Task: estimate the PET-OMAD-S (machine-learned potential) result for ordered HgS0.5Se0.5 (Cm).
Answer: shear modulus (Hill average) 12.87 GPa and Young's modulus (Hill average) 35.70 GPa

Task: estimate the HSE06@PBE result for ordered AlAs0.75Sb0.25 (Cm) (+4.5% (010) biaxial strain).
Answer: computed band gap 0.97 eV

Q: What does PBE give for KLaCrO4 (I4mm)?
A: The formation energy is -2.38 eV/atom.

Q: What does B3LYP give for wurtzite HgTe (P63mc) (started as wurtzite)?
A: The computed band gap is 0.50 eV.
In the lab, HgTe (zincblende, F-43m) shows a band gap of 0.0 eV (298 K, zero-gap, direct).